formula  symmetry  system  functional  remark  largest local magnetic moment (spin contribution) [Bohr magnetons]
cubic WRu  No. 221  with the lattice vectors of TiRu  v2-sregTM  doubtful  0.551